DFT results

We ran GFN1-xTB (tight binding) on brookite TiO<sub>2</sub> (remark: doubtful) and found that its mean electron effective mass is 2.80 m_e. Experiment gives TiO2 (anatase, I41/amd) an electron mass of 1 m_e (single crystal).
We ran DFT-PBEsol on Pb2HfZrO6 [I4mm] (+2% biaxial strain in the (110) plane, other dimensions held) and found that its mean electron effective mass is 0.34 m_e.
When alpha-Bi2SeO5 [Aem2] (-1.5% biaxial strain in the (100) plane) is calculated with r²SCAN+D3(BJ), the mean electron effective mass is 0.71 m_e.
When In2GaAlP4 [P-4m2] is calculated with GLLB-SC, the mean electron effective mass is 0.16 m_e.